DFT results

formula	space group	method	computed band gap [eV]
Hf2PtNiSi2	R3m	HISS	1.24